{"formula": "β-Si3N4", "case": "O_i-v_Si pair, charge -3, spin 1/2, about Cs symmetry, nucleus: O with 1 N at 1.33 Å, part of the defect and with the most spin", "xc": "HSE06", "¹⁷O Fermi contact term [MHz]": -54.6, "¹⁷O dipolar hyperfine coupling T (A∥ = a_iso + 2T) [MHz]": -104, "nuclear quadrupole coupling constant of ¹⁷O [MHz]": 15.8, "quadrupole asymmetry parameter": 0.45, "∫(ρ↑ − ρ↓) dV over the atom's Voronoi cell [electrons]": 0.606, "local s-channel spin population (PAW-sphere projection) [electrons]": 0.011}
{"formula": "InGaZnO4", "sg": "P2/m", "case": "point defect v_Ga, Ga and Zn ordered in rows, charge 0, spin 1/2, about C1 symmetry, nucleus: O with 1 O at 1.32 Å and 2 Zn at 2.11 to 2.15 Å, 1.32 Å from the atom with the most spin", "xc": "HSE06", "remark": "the state is in doubt", "¹⁷O Fermi contact term [MHz]": -45.7, "¹⁷O dipolar hyperfine coupling T (A∥ = a_iso + 2T) [MHz]": -72.4, "nuclear quadrupole coupling constant of ¹⁷O [MHz]": -13.9, "quadrupole asymmetry parameter": 0.88, "∫(ρ↑ − ρ↓) dV over the atom's Voronoi cell [electrons]": 0.408, "local s-channel spin population (PAW-sphere projection) [electrons]": 0.008}
{"formula": "monoclinic ZrO2", "case": "point defect v_O, charge +1, spin 1/2, on the O site with 3 Zr at a mean 2.09 Å, about C1 symmetry, nucleus: O with 3 Zr at 2.04 to 2.19 Å, 3.78 Å from the atom with the most spin", "xc": "DD-PBE0 on HSE06 geometries", "¹⁷O Fermi contact term [MHz]": -5.49, "¹⁷O dipolar hyperfine coupling T (A∥ = a_iso + 2T) [MHz]": -1.35, "nuclear quadrupole coupling constant of ¹⁷O [MHz]": 0.95, "∫(ρ↑ − ρ↓) dV over the atom's Voronoi cell [electrons]": 0.033}
{"formula": "monoclinic HfO2", "sg": "P21/c", "case": "interstitial Ta, charge +2, spin 1/2, about C1 symmetry, nucleus: O with 3 Hf at 2.11 to 2.32 Å and 1 Ta at 2.19 Å, 2.19 Å from the atom with the most spin", "xc": "DD-PBE0 on HSE06 geometries", "¹⁷O Fermi contact term [MHz]": -2.37, "¹⁷O dipolar hyperfine coupling T (A∥ = a_iso + 2T) [MHz]": -2.97, "∫(ρ↑ − ρ↓) dV over the atom's Voronoi cell [electrons]": 0.034}
{"formula": "α-quartz SiO2", "sg": "P3221", "case": "interstitial N, charge -2, spin 1/2, about C1 symmetry, nucleus: O with 2 Si at 1.59 to 1.62 Å, 3.1 Å from the atom with the most spin", "xc": "DD-PBE0 on HSE06 geometries", "remark": "this charge is never the stable one", "¹⁷O Fermi contact term [MHz]": -3.00, "¹⁷O dipolar hyperfine coupling T (A∥ = a_iso + 2T) [MHz]": -0.75, "nuclear quadrupole coupling constant of ¹⁷O [MHz]": -5.65, "∫(ρ↑ − ρ↓) dV over the atom's Voronoi cell [electrons]": 0.005}
{"formula": "sinoite (Si2N2O)", "case": "H_i-B_Si pair, charge +1, spin 1/2, about C1 symmetry, nucleus: O with 2 Si at 1.61 to 1.64 Å, 2.77 Å from the atom with the most spin", "xc": "r²SCAN on HSE06 geometries", "remark": "in a test radical the isotropic part was over 25% off the all-electron value", "¹⁷O Fermi contact term [MHz]": -3.77, "¹⁷O dipolar hyperfine coupling T (A∥ = a_iso + 2T) [MHz]": -4.78}
{"formula": "hexagonal GeO2", "case": "point defect F_O, charge 0, spin 1/2, about C1 symmetry, nucleus: O with 2 Ge at 1.75 Å, 3.33 Å from the atom with the most spin", "xc": "r²SCAN on HSE06 geometries", "remark": "this charge is never the stable one; in a test radical the isotropic part was over 25% off the all-electron value", "¹⁷O Fermi contact term [MHz]": -12.4, "¹⁷O dipolar hyperfine coupling T (A∥ = a_iso + 2T) [MHz]": -0.77}
{"formula": "wurtzite ZnO", "sg": "P63mc", "case": "Au on Zn's site, charge 0, spin 1/2, about Cs symmetry, nucleus: O with 4 Zn at 1.98 to 2.00 Å, 3.02 Å from the atom with the most spin", "xc": "DD-PBE0 on HSE06 geometries", "¹⁷O Fermi contact term [MHz]": -20.9, "¹⁷O dipolar hyperfine coupling T (A∥ = a_iso + 2T) [MHz]": -5.31, "nuclear quadrupole coupling constant of ¹⁷O [MHz]": 0.80, "∫(ρ↑ − ρ↓) dV over the atom's Voronoi cell [electrons]": 0.035}
{"formula": "HfZrO4", "sg": "Pc", "case": "point defect Ti_Hf, polar orthorhombic phase, Hf and Zr in alternate (001) planes, charge -2, spin 1, about C1 symmetry, nucleus: O with 2 Zr at 2.09 to 2.21 Å, 1 Hf at 2.13 Å and 1 Ti at 2.26 Å, 2.26 Å from the atom with the most spin", "xc": "DD-PBE0 on HSE06 geometries", "¹⁷O Fermi contact term [MHz]": 0.73, "¹⁷O dipolar hyperfine coupling T (A∥ = a_iso + 2T) [MHz]": -0.86, "nuclear quadrupole coupling constant of ¹⁷O [MHz]": -1.34, "∫(ρ↑ − ρ↓) dV over the atom's Voronoi cell [electrons]": 0.036}
{"formula": "α-Al2O3", "sg": "R-3c", "case": "point defect Y_Al, charge +1, spin 1/2, about C1 symmetry, nucleus: O with 4 Al at 1.87 to 2.01 Å, 2.49 Å from the atom with the most spin", "xc": "DD-PBE0 on HSE06 geometries", "¹⁷O Fermi contact term [MHz]": -12.7, "¹⁷O dipolar hyperfine coupling T (A∥ = a_iso + 2T) [MHz]": -13.6, "∫(ρ↑ − ρ↓) dV over the atom's Voronoi cell [electrons]": 0.074}
{"formula": "hafnon (HfSiO4)", "case": "point defect v_Si, charge 0, spin 1, about C1 symmetry, nucleus: O with 2 Hf at 1.97 Å, 2.38 Å from the atom with the most spin", "xc": "PBEsol on HSE06 geometries", "remark": "a lower, rearranged state exists; the state is in doubt", "¹⁷O Fermi contact term [MHz]": -10.3, "¹⁷O dipolar hyperfine coupling T (A∥ = a_iso + 2T) [MHz]": -6.52, "nuclear quadrupole coupling constant of ¹⁷O [MHz]": -1.11, "∫(ρ↑ − ρ↓) dV over the atom's Voronoi cell [electrons]": 0.094}
{"formula": "MgO", "case": "point defect P_O, charge +2, spin 1/2, about C2 symmetry, nucleus: O with 6 Mg at 2.09 to 2.18 Å, 2.84 Å from the atom with the most spin, mean of 2 alike", "xc": "r²SCAN on HSE06 geometries", "remark": "this charge is never the stable one; in a test radical the isotropic part was over 25% off the all-electron value", "¹⁷O Fermi contact term [MHz]": -12.4, "¹⁷O dipolar hyperfine coupling T (A∥ = a_iso + 2T) [MHz]": -6.72}